Computed values

When La2VNiO6 (R-3) (-0.5% biaxial strain in the (0001) plane) is calculated with PET-OMat-S (machine-learned potential) (remark: not the ground state), the total energy per atom referenced to zero strain is 0.568 meV/atom and the average in-plane stress (σ_xx + σ_yy)/2 (tensile > 0) is -1.493 GPa.